- Ag2Cu4Ta2TeSe7 [Cm, monoclinic]: r²SCAN+rVV10 with the gap of HSE06, with independent particles imaginary part of the film's refractive index at 193 nm 1.29
- brannerite cadmium metavanadate: r²SCAN+D4 calculated density 4.86 g/cm3, ΔE vs. competing phases -18 meV atom⁻¹; vs observed: density 4280 kg/m³
- Ca2Fe3Sb(PO4)6 [R3]: Boltzmann equation in r²SCAN+U (remark: without scattering by spins) κ_L,max/κ_L,min (r2SCAN+U, 300 K) 1.3, smallest eigenvalue of the κ_lat tensor (r2SCAN+U, T = 300 K) 1.17 W m-1 K-1, directionally averaged κ_L at 300 K (BTE, r2SCAN+U) 1.37 W m-1 K-1
- Rb2VF4 (rubidium vanadium fluoride) [I4/mmm, tetragonal], temperature: 300: Boltzmann equation in PET-OMat, on a structure that the potential relaxed and DFT didn't direction-averaged lattice thermal conductivity at 300 K from the phonon BTE with a machine-learning interatomic potential 1.67 W m-1 K-1, κ_ph at 300 K along the most thermally conductive direction, from the BTE using a machine learning potential (MLP) 1.98 W m-1 K-1, κ_L along the lowest-κ direction at 300 K (MLIP, BTE) 1.06 W m-1 K-1, lattice thermal conductivity anisotropy ratio κ_max/κ_min at 300 K (BTE, machine-learned potential) 1.88, average isotopically pure lattice thermal conductivity at 300 K (BTE, machine-learning potential) 1.68 W m-1 K-1, avg. phonon linewidth/frequency (300 K, BTE, ML potential) 7.50 %
- CsYP2Se6 [P312, trigonal]: an independent-particle absorption spectrum (r²SCAN+rVV10, shifted to HSE06's gap) (remark: by direct transitions alone, 0.28 eV above the indirect gap) absorption onset (α = 1 μm⁻¹) 3.42 eV
- GaVO3 (gallium vanadium oxide) [P-1, triclinic]: r²SCAN+U computed direct gap E_g^dir 1.60 eV
- K2MgSb (potassium magnesium antimonide) [P4/nmm, tetragonal]: r²SCAN net spin moment 0.00 Bohr magnetons per atom
- GdLuO2(O2) [Cm, monoclinic]: r²SCAN formation energy from the elements -3.15 eV atom⁻¹
- Zn2AlTaN4 (zinc aluminum tantalum nitride) [Pna2_1, orthorhombic]: r²SCAN κ_L along a at 300 K (BTE, r2SCAN) 33.95 W m-1 K-1, κ_L along b at 300 K (r2SCAN, phonon BTE) 38.05 W m-1 K-1, c-axis κ_lat at 300 K from first-principles Boltzmann transport (r²SCAN) 40.43 W m-1 K-1, thermal-conductivity-weighted median phonon mean free path at 300 K from r2SCAN BTE calculations 311.9 nm, lattice contribution to the thermal conductivity at 300 K (directional average, single isotope per element, r2SCAN + BTE) 38.48 W m-1 K-1, proportion of heat-carrying phonon scattering due to four-phonon interactions in an r2SCAN BTE calculation at 300 K 4.9 %
- Sc5ZrN6 (scandium zirconium nitride) [C2/m, monoclinic]: r²SCAN modulus of rigidity (G) 173 GPa, Young's modulus (Y) 412 GPa
- BeFeSiO4 [R-3]: r²SCAN+U, quasi-harmonic to first order average linear thermal expansion coefficient at 300 K (r2SCAN+U) 2.9 ppm/°C, mean linear thermal expansion coefficient from 300 to 1000 K calculated with r2SCAN+U 4.9 ppm/°C, Grüneisen γ (r²SCAN+U, 300 K) 0.43, thermal pressure coefficient (∂P/∂T)_V at 300 K (r2SCAN+U) 1.07 MPa/K
- MgMnTi3O8 (magnesium manganese titanium oxide) [R3m, rhombohedral]: r²SCAN+U net spin moment 0.00 Bohr magnetons per atom